| compound | system | functional | remark | result |
|---|---|---|---|---|
| isolated neutral He–Mg diatomic system | lowest electronic state found, classical scattering by the repulsive part of the potential, Mg striking He at rest, by laboratory energy | scalar-relativistic r²SCAN | not checked against measurements | elastic stopping cross section at 707 eV 185 eV Å²; elastic stopping cross section at 2122 eV 210 eV Å²; elastic stopping cross section at 7072 eV 210 eV Å²; elastic stopping cross section at 21217 eV 179 eV Å² |
| an isolated pair of neutral Br and W atoms | lowest electronic state found, classical scattering by the repulsive part of the potential, W striking Br at rest, by laboratory energy | scalar-relativistic r²SCAN | not checked against measurements | elastic stopping cross section at 330 eV 685 eV Å²; elastic stopping cross section at 990 eV 1320 eV Å²; elastic stopping cross section at 3301 eV 2460 eV Å²; elastic stopping cross section at 9902 eV 4110 eV Å² |
| isolated neutral Br–Nb diatomic system | lowest electronic state found, classical scattering by the repulsive part of the potential, Br striking Nb at rest, by laboratory energy | scalar-relativistic r²SCAN | not checked against measurements | elastic stopping cross section at 186 eV 442 eV Å²; elastic stopping cross section at 558 eV 821 eV Å²; elastic stopping cross section at 1860 eV 1440 eV Å²; elastic stopping cross section at 5580 eV 2280 eV Å² |
| isolated neutral O–Ti diatomic system | lowest electronic state found, classical scattering by the repulsive part of the potential, Ti striking O at rest, by laboratory energy | scalar-relativistic r²SCAN | not checked against measurements | elastic stopping cross section at 399 eV 297 eV Å²; elastic stopping cross section at 1198 eV 537 eV Å²; elastic stopping cross section at 3992 eV 858 eV Å²; elastic stopping cross section at 11976 eV 1050 eV Å² |
| isolated neutral Zr–Zr diatomic system | lowest electronic state found, classical scattering by the repulsive part of the potential, Zr striking Zr at rest, by laboratory energy | scalar-relativistic r²SCAN | not checked against measurements | elastic stopping cross section at 200 eV 474 eV Å²; elastic stopping cross section at 600 eV 921 eV Å²; elastic stopping cross section at 2000 eV 1680 eV Å²; elastic stopping cross section at 6000 eV 2600 eV Å² |
| an isolated pair of neutral Sc and Ta atoms | lowest electronic state found, classical scattering by the repulsive part of the potential, Ta striking Sc at rest, by laboratory energy | scalar-relativistic r²SCAN | not checked against measurements | elastic stopping cross section at 503 eV 655 eV Å²; elastic stopping cross section at 1508 eV 1250 eV Å²; elastic stopping cross section at 5025 eV 2330 eV Å²; elastic stopping cross section at 15075 eV 3700 eV Å² |
| an isolated pair of neutral Ge and Se atoms | lowest electronic state found, classical scattering by the repulsive part of the potential, Ge striking Se at rest, by laboratory energy | scalar-relativistic r²SCAN | not checked against measurements | elastic stopping cross section at 192 eV 373 eV Å²; elastic stopping cross section at 576 eV 699 eV Å²; elastic stopping cross section at 1920 eV 1310 eV Å²; elastic stopping cross section at 5759 eV 2040 eV Å² |
| isolated neutral Ir–Tl diatomic system | lowest electronic state found, classical scattering by the repulsive part of the potential, Ir striking Tl at rest, by laboratory energy | scalar-relativistic r²SCAN | not checked against measurements | elastic stopping cross section at 194 eV 576 eV Å²; elastic stopping cross section at 582 eV 1150 eV Å²; elastic stopping cross section at 1940 eV 2270 eV Å²; elastic stopping cross section at 5821 eV 3960 eV Å² |
| an isolated pair of neutral Pd and Hf atoms | lowest electronic state found, classical scattering by the repulsive part of the potential, Hf striking Pd at rest, by laboratory energy | scalar-relativistic r²SCAN | not checked against measurements | elastic stopping cross section at 268 eV 602 eV Å²; elastic stopping cross section at 803 eV 1210 eV Å²; elastic stopping cross section at 2677 eV 2420 eV Å²; elastic stopping cross section at 8032 eV 4120 eV Å² |
| isolated neutral Ar–Ga diatomic system | lowest electronic state found, classical scattering by the repulsive part of the potential, Ar striking Ga at rest, by laboratory energy | scalar-relativistic r²SCAN | not checked against measurements | elastic stopping cross section at 157 eV 261 eV Å²; elastic stopping cross section at 472 eV 443 eV Å²; elastic stopping cross section at 1573 eV 752 eV Å²; elastic stopping cross section at 4719 eV 1090 eV Å² |
| isolated neutral Fe–Au diatomic system | lowest electronic state found, classical scattering by the repulsive part of the potential, Fe striking Au at rest, by laboratory energy | scalar-relativistic r²SCAN | not checked against measurements | elastic stopping cross section at 128 eV 193 eV Å²; elastic stopping cross section at 385 eV 369 eV Å²; elastic stopping cross section at 1284 eV 706 eV Å²; elastic stopping cross section at 3851 eV 1180 eV Å² |
| isolated neutral K–Tl diatomic system | lowest electronic state found, classical scattering by the repulsive part of the potential, Tl striking K at rest, by laboratory energy | scalar-relativistic r²SCAN | not checked against measurements | elastic stopping cross section at 623 eV 812 eV Å²; elastic stopping cross section at 1868 eV 1470 eV Å²; elastic stopping cross section at 6227 eV 2640 eV Å²; elastic stopping cross section at 18682 eV 4100 eV Å² |
| isolated neutral Co–Sb diatomic system | lowest electronic state found, classical scattering by the repulsive part of the potential, Sb striking Co at rest, by laboratory energy | scalar-relativistic r²SCAN | not checked against measurements | elastic stopping cross section at 307 eV 588 eV Å²; elastic stopping cross section at 920 eV 1120 eV Å²; elastic stopping cross section at 3066 eV 2010 eV Å²; elastic stopping cross section at 9198 eV 3210 eV Å² |
| isolated neutral C–Sb diatomic system | lowest electronic state found, classical scattering by the repulsive part of the potential, C striking Sb at rest, by laboratory energy | scalar-relativistic r²SCAN | not checked against measurements | elastic stopping cross section at 110 eV 51.5 eV Å²; elastic stopping cross section at 330 eV 87.4 eV Å²; elastic stopping cross section at 1099 eV 139 eV Å²; elastic stopping cross section at 3296 eV 181 eV Å² |
| isolated neutral H–Nb diatomic system | lowest electronic state found, classical scattering by the repulsive part of the potential, H striking Nb at rest, by laboratory energy | scalar-relativistic r²SCAN | not checked against measurements | elastic stopping cross section at 101 eV 2.36 eV Å²; elastic stopping cross section at 303 eV 3.27 eV Å²; elastic stopping cross section at 1011 eV 3.61 eV Å²; elastic stopping cross section at 3033 eV 3.42 eV Å² |
| isolated neutral Ca–Te diatomic system | lowest electronic state found, classical scattering by the repulsive part of the potential, Te striking Ca at rest, by laboratory energy | scalar-relativistic r²SCAN | not checked against measurements | elastic stopping cross section at 418 eV 751 eV Å²; elastic stopping cross section at 1255 eV 1330 eV Å²; elastic stopping cross section at 4184 eV 2210 eV Å²; elastic stopping cross section at 12551 eV 3300 eV Å² |
| isolated neutral Cs–Re diatomic system | lowest electronic state found, classical scattering by the repulsive part of the potential, Re striking Cs at rest, by laboratory energy | scalar-relativistic r²SCAN | not checked against measurements | elastic stopping cross section at 240 eV 680 eV Å²; elastic stopping cross section at 720 eV 1330 eV Å²; elastic stopping cross section at 2401 eV 2560 eV Å²; elastic stopping cross section at 7203 eV 4320 eV Å² |
| isolated neutral Ru–Te diatomic system | lowest electronic state found, classical scattering by the repulsive part of the potential, Te striking Ru at rest, by laboratory energy | scalar-relativistic r²SCAN | not checked against measurements | elastic stopping cross section at 226 eV 600 eV Å²; elastic stopping cross section at 679 eV 1170 eV Å²; elastic stopping cross section at 2262 eV 2170 eV Å²; elastic stopping cross section at 6787 eV 3550 eV Å² |
| isolated neutral He–V diatomic system | lowest electronic state found, classical scattering by the repulsive part of the potential, He striking V at rest, by laboratory energy | scalar-relativistic r²SCAN | not checked against measurements | elastic stopping cross section at 108 eV 18.0 eV Å²; elastic stopping cross section at 324 eV 25.1 eV Å²; elastic stopping cross section at 1079 eV 31.7 eV Å²; elastic stopping cross section at 3236 eV 30.5 eV Å² |
| an isolated pair of neutral Sb and Os atoms | lowest electronic state found, classical scattering by the repulsive part of the potential, Os striking Sb at rest, by laboratory energy | scalar-relativistic r²SCAN | not checked against measurements | elastic stopping cross section at 256 eV 690 eV Å²; elastic stopping cross section at 769 eV 1360 eV Å²; elastic stopping cross section at 2562 eV 2610 eV Å²; elastic stopping cross section at 7687 eV 4410 eV Å² |
| an isolated pair of neutral Ga and Os atoms | lowest electronic state found, classical scattering by the repulsive part of the potential, Ga striking Os at rest, by laboratory energy | scalar-relativistic r²SCAN | not checked against measurements | elastic stopping cross section at 137 eV 242 eV Å²; elastic stopping cross section at 410 eV 466 eV Å²; elastic stopping cross section at 1367 eV 888 eV Å²; elastic stopping cross section at 4100 eV 1510 eV Å² |
| isolated neutral Y–Y diatomic system | lowest electronic state found, classical scattering by the repulsive part of the potential, Y striking Y at rest, by laboratory energy | scalar-relativistic r²SCAN | not checked against measurements | elastic stopping cross section at 200 eV 502 eV Å²; elastic stopping cross section at 600 eV 937 eV Å²; elastic stopping cross section at 2000 eV 1640 eV Å²; elastic stopping cross section at 6000 eV 2550 eV Å² |
| an isolated pair of neutral Pd and Ta atoms | lowest electronic state found, classical scattering by the repulsive part of the potential, Pd striking Ta at rest, by laboratory energy | scalar-relativistic r²SCAN | not checked against measurements | elastic stopping cross section at 159 eV 359 eV Å²; elastic stopping cross section at 476 eV 725 eV Å²; elastic stopping cross section at 1588 eV 1440 eV Å²; elastic stopping cross section at 4764 eV 2460 eV Å² |
| an isolated pair of neutral Y and Ru atoms | lowest electronic state found, classical scattering by the repulsive part of the potential, Ru striking Y at rest, by laboratory energy | scalar-relativistic r²SCAN | not checked against measurements | elastic stopping cross section at 214 eV 471 eV Å²; elastic stopping cross section at 641 eV 952 eV Å²; elastic stopping cross section at 2137 eV 1830 eV Å²; elastic stopping cross section at 6410 eV 2880 eV Å² |
| isolated neutral As–Ru diatomic system | lowest electronic state found, classical scattering by the repulsive part of the potential, As striking Ru at rest, by laboratory energy | scalar-relativistic r²SCAN | not checked against measurements | elastic stopping cross section at 174 eV 373 eV Å²; elastic stopping cross section at 522 eV 721 eV Å²; elastic stopping cross section at 1741 eV 1300 eV Å²; elastic stopping cross section at 5224 eV 2080 eV Å² |
| isolated neutral S–Sn diatomic system | lowest electronic state found, classical scattering by the repulsive part of the potential, S striking Sn at rest, by laboratory energy | scalar-relativistic r²SCAN | not checked against measurements | elastic stopping cross section at 127 eV 176 eV Å²; elastic stopping cross section at 381 eV 317 eV Å²; elastic stopping cross section at 1270 eV 557 eV Å²; elastic stopping cross section at 3810 eV 805 eV Å² |
| isolated neutral Mn–Ge diatomic system | lowest electronic state found, classical scattering by the repulsive part of the potential, Ge striking Mn at rest, by laboratory energy | scalar-relativistic r²SCAN | not checked against measurements | elastic stopping cross section at 232 eV 415 eV Å²; elastic stopping cross section at 697 eV 765 eV Å²; elastic stopping cross section at 2322 eV 1310 eV Å²; elastic stopping cross section at 6966 eV 2010 eV Å² |
| isolated neutral Se–Xe diatomic system | lowest electronic state found, classical scattering by the repulsive part of the potential, Xe striking Se at rest, by laboratory energy | scalar-relativistic r²SCAN | not checked against measurements | elastic stopping cross section at 266 eV 668 eV Å²; elastic stopping cross section at 799 eV 1230 eV Å²; elastic stopping cross section at 2663 eV 2230 eV Å²; elastic stopping cross section at 7988 eV 3490 eV Å² |
| an isolated pair of neutral Be and Fe atoms | lowest electronic state found, classical scattering by the repulsive part of the potential, Be striking Fe at rest, by laboratory energy | scalar-relativistic r²SCAN | not checked against measurements | elastic stopping cross section at 116 eV 45.2 eV Å²; elastic stopping cross section at 348 eV 73.2 eV Å²; elastic stopping cross section at 1161 eV 102 eV Å²; elastic stopping cross section at 3484 eV 121 eV Å² |
| isolated neutral Ru–In diatomic system | lowest electronic state found, classical scattering by the repulsive part of the potential, Ru striking In at rest, by laboratory energy | scalar-relativistic r²SCAN | not checked against measurements | elastic stopping cross section at 188 eV 487 eV Å²; elastic stopping cross section at 564 eV 932 eV Å²; elastic stopping cross section at 1880 eV 1750 eV Å²; elastic stopping cross section at 5641 eV 2890 eV Å² |
| isolated neutral Mn–Bi diatomic system | lowest electronic state found, classical scattering by the repulsive part of the potential, Bi striking Mn at rest, by laboratory energy | scalar-relativistic r²SCAN | not checked against measurements | elastic stopping cross section at 480 eV 784 eV Å²; elastic stopping cross section at 1441 eV 1460 eV Å²; elastic stopping cross section at 4804 eV 2660 eV Å²; elastic stopping cross section at 14412 eV 4350 eV Å² |
| isolated neutral Zn–I diatomic system | lowest electronic state found, classical scattering by the repulsive part of the potential, I striking Zn at rest, by laboratory energy | scalar-relativistic r²SCAN | not checked against measurements | elastic stopping cross section at 294 eV 594 eV Å²; elastic stopping cross section at 882 eV 1140 eV Å²; elastic stopping cross section at 2941 eV 2130 eV Å²; elastic stopping cross section at 8823 eV 3360 eV Å² |